First-principles data

1. Gd2GaAlO6 (space group P21/c): HSE volume per atom 10.8 Å³/atom
2. HfAl2Ge(110) slab (space group #139): r²SCAN work function Φ 4.10 eV
3. Y3V4O12 (space group #4): HSE theoretical Eg 1.02 eV
4. Ti4Co7Ge4 (space group #227): r²SCAN formation energy per atom -0.48 eV/atom